With hybrid DFT (HSE06), we obtain for one Cl atom replacing one O atom in a-InGaZnO$_4$ (at an O site originally bonded to Ga at 1.93 Å, Zn at 1.95 Å, Ga at 1.97 Å) (remark: a learned potential made the glass; not checked against measurements; one site in one model) a Fermi level, counted upwards from the conduction band minimum, at which the ion takes two electrons and parts into a neutral O vacancy and a distant ion (charge +1) of 0.75 eV.